According to ωB97M-V//r²SCAN+rVV10, the reaction BH3(g) + H* → BH2* + H2(g) (exchange with a surface group; the two bonds swap partners) at a surface Si atom on H-terminated Si(001)-(2×1) under +1.5% biaxial strain (2.44 nm² cell) (remark: not checked against measurements; a higher saddle may lie on the way; no saddle was found) has a barrier height referenced to the adsorbed state of 0.78 eV and a max(Ej − Ei) over all states i and later states j of the reaction path, including the desorbed state of 0.78 eV.

At the r²SCAN+rVV10 level, the reaction O-H* + Si2Cl6 → O-SiCl3* + SiHCl3 on amorphous SiO2 with 4.1 OH per 100 Å² of surface (1.45 nm² cell) (remark: this method missed its lab check on barriers; a lower path may exist; one patch of a glass that a learned potential made; the slab has a lower form) shows a surface reaction barrier starting from the adsorbed state of 1.71 eV and a TS energy relative to separated reactants of 0.93 eV.

According to HSE06-D3(BJ)//r²SCAN+rVV10, the reaction AsH3(g) → AsH2* + H* (dissociative adsorption) at the two atoms of one dimer (bare Si and bare Si) on clean Si(001)-2×1, with one Ge atom in the nearest like top site that isn't bonded to the site (2.36 nm² cell) (remark: r2SCAN+rVV10 missed its lab check on barriers) has a barrier height referenced to the adsorbed state of 0.64 eV, a transition state energy with respect to the isolated reactants of -0.53 eV and a backward reaction barrier of 2.05 eV.

According to optB88-vdW//r²SCAN+rVV10, the reaction Mo(PhEt)* + H2 → Mo(H2)* + PhEt (with further changes of bonds, with the co-reactant's H-H bond parted) on amorphous Si3N4 with 4.3 NH2 and 4.3 NH per nm², carrying the product of Mo(PhEt)2 → Mo(PhEt)* + PhEt (1.16 nm² cell) (remark: not checked against measurements; a lower path may exist; its edge-sharing tetrahedra may be unusually reactive; one patch of a glass that a learned potential made; other bonds change too; the precursor's own reaction is doubtful; the saddle covers only part of the step; the slab has a lower form) has a surface reaction barrier starting from the adsorbed state of 1.56 eV and a TS energy relative to separated reactants of 1.40 eV.

According to r²SCAN+rVV10, the reaction O-[C4H12NSi]* + Mo(NMe2)4 → O-Mo(NMe2)3* + [C4H12NSi]NMe2 (Mo(NMe2)4 = tetrakis(dimethylamido)molybdenum) at a full inhibitor layer of bis(dimethylamino)dimethylsilane (bound by SiMe2(NMe2)2 + H* → SiC4H12N* + C2H7N; 1.8 per nm²), less one molecule per cell, on amorphous Al2O3 with 7.2 OH per 100 Å² of surface (1.11 nm² cell) (remark: not checked against measurements; from a constrained structure, not a true saddle; its electronic state is in doubt; one patch of a glass that a learned potential made; the slab has a lower form; the true top may be higher) has a surface reaction barrier starting from the adsorbed state of 2.50 eV.